DFT results

compound; symmetry; case; functional; remark; result
Si3C; Cmcm; neutral C vacancy, 32-atom cell; vdW-DF3-opt1; -; density of states within about 0.4 eV of the Fermi level 0.148 states/eV per atom
tetragonal Sr2Pd4Sn3As; P-4m2; Ag replacing Pd (site 3 of 3), 1 in 16; r2SCAN+rVV10; -; density of states within about 0.4 eV of the Fermi level 0.449 states/eV per atom
monoclinic Pt2SSe2Te; Cm; P replacing S (site 1 of 2), 1 in 6; r2SCAN+D3(BJ); -; density of states within about 0.4 eV of the Fermi level 0.206 states/eV per atom
MnFeCo2; I-4m2; Ni substituting for Co (site 2 of 2), 10% Ni; HSE06 hybrid DFT; doubtful: the cell isn't fully relaxed; "density of states within about 0.4 eV of the Fermi level 0.199 states/eV per atom; spin polarisation near the Fermi level 15.36 %; net spin moment of the cell 54.01 μB; largest spin moment on one atom 4.068 μB"
cubic NiSeS; P213; -; optB88-vdW; -; density of states within about 0.4 eV of the Fermi level 0.695 states/eV per atom
orthorhombic AlCoNiAg; Pmmm; -; TM; -; "density of states within about 0.4 eV of the Fermi level 0.740 states/eV per atom; spin polarisation near the Fermi level -55.28 %; largest spin moment on one atom 1.038 μB"
Ti8Al2C3N3; P3m1; O substituting for N (site 2 of 3), 16.7% O; DFT (PBEsol); -; density of states within about 0.4 eV of the Fermi level 0.406 states/eV per atom
tetragonal Ti2Ir2In; P4/mbm; neutral antisite Ti on the In sublattice, 30-atom cell; DFT (PBEsol); -; density of states within about 0.4 eV of the Fermi level 0.667 states/eV per atom
orthorhombic TaPd2; Immm; Bi replacing Ta, 1 in 9; r2SCAN meta-GGA; -; density of states within about 0.4 eV of the Fermi level 0.580 states/eV per atom
Y2Rh3Sn5; P21; Cd substituting for Sn (site 5 of 5), 1 in 20; DFT-LDA; -; density of states within about 0.4 eV of the Fermi level 0.470 states/eV per atom
HgFeC4N4S4; I-4; -; DFT (PBEsol); -; "density of states within about 0.4 eV of the Fermi level 0.197 states/eV per atom; spin polarisation near the Fermi level -99.99 %; largest spin moment on one atom 3.110 μB"
Ti3Co2Pd2As4; Pm; Au substituting for Pd (10-fold site), 1 in 6; DFT-LDA; -; density of states within about 0.4 eV of the Fermi level 0.660 states/eV per atom
güggenite (MgCu2O3); -; Fe replacing Mg, 1 in 8; DFT-LDA; doubtful: the cells may be in different spin or electronic states, so their differences needn't come from the stated change; density of states within about 0.4 eV of the Fermi level 0.413 states/eV per atom
ZrNi12; I4/mmm; neutral Ni vacancy (12-fold site), 26-atom cell; HSE06 hybrid DFT; -; "density of states within about 0.4 eV of the Fermi level 0.343 states/eV per atom; spin polarisation near the Fermi level -12.15 %; net spin moment of the cell 16.48 μB; largest spin moment on one atom 0.965 μB"
rhombohedral BaNi4O8; R-3m; Sn replacing Ni (site 1 of 2), 1 in 8; HSE06 hybrid DFT; doubtful: the cells may differ in a second way, such as a distortion that only some of them made, so their differences needn't come from the stated change; density of states within about 0.4 eV of the Fermi level 0.007 states/eV per atom
trigonal VTa4NbC6; P3m1; -; HSEsol; -; density of states within about 0.4 eV of the Fermi level 0.268 states/eV per atom
Hf10VSnSb4; C2; -; r2SCAN+SOC; -; density of states within about 0.4 eV of the Fermi level 0.726 states/eV per atom
tetragonal CaCuPtGe2; I-4m2; Sr replacing Ca, 1 in 5; optB88-vdW; -; density of states within about 0.4 eV of the Fermi level 0.443 states/eV per atom
tetragonal Ir4MgZnAl2; I4/mmm; -; HSE06 hybrid DFT; -; density of states within about 0.4 eV of the Fermi level 0.205 states/eV per atom
TiOBr; Pmmn; Cl substituting for Br, 1 in 8; DFT-LDA; doubtful: the average over energy may be far from the value at the Fermi level itself, and can even change the other way; density of states within about 0.4 eV of the Fermi level 0.522 states/eV per atom
monoclinic Pd3Pt5Si2Ge6; Pm; neutral antisite Pd on the Pt sublattice (next to 5 Ge, 2 Pd, 2 Pt and 1 Si), 32-atom cell; EV93; -; density of states within about 0.4 eV of the Fermi level 0.282 states/eV per atom
tetragonal PdNiZn5; P4/mmm; Au replacing Zn (14-fold site), 1 in 20; optPBE-vdW; -; density of states within about 0.4 eV of the Fermi level 0.361 states/eV per atom
hR24-tungsten triboride; -; vanadium replacing W, 12.5% V; HSE06 hybrid DFT; -; density of states within about 0.4 eV of the Fermi level 0.077 states/eV per atom
trigonal TaSn3S8; P-3m1; As replacing S (site 4 of 4), 1 in 24; optB88-vdW; -; density of states within about 0.4 eV of the Fermi level 0.281 states/eV per atom